Computed values

According to HSE06-D3(BJ)//r²SCAN+rVV10 with a ωB97M-V cluster correction, the etch step (*Si)3Si• + HBr(g) → (*Si)3SiBr + H(g) (the dangling bond taking Br from HBr) on Si(111) with every top Si atom bearing a single F (1.15 nm² surface cell) (remark: not checked against measurements) has an E_ads before reaction (negative = bound) of -0.29 eV, a ΔE (separated reactants → separated products) of 0.21 eV, an energy change from the separated reactants to the products as adsorbed, desorption not included of 0.26 eV and a product desorption energy of -0.06 eV.